Simulation summary

Task: estimate the rVV10 result for Ni3Fe2Hf [Imm2] (remark: doubtful: it includes the strain energy of another functional's geometry).
Answer: ΔH_mix relative to HfFe5 (F-43m) and HfNi5 (F-43m) 44.65 meV atom⁻¹